Simulation summary

monoclinic LiTlCdO3 (space group P21/m) | r2SCAN meta-GGA | average volume of lithium atoms by Bader partitioning 3.4 Å^3 | average volume of thallium atoms by Bader partitioning 15.7 Å^3 | average volume of cadmium atoms by Bader partitioning 13.9 Å^3 | average volume of oxygen atoms by Bader partitioning 13.8 Å^3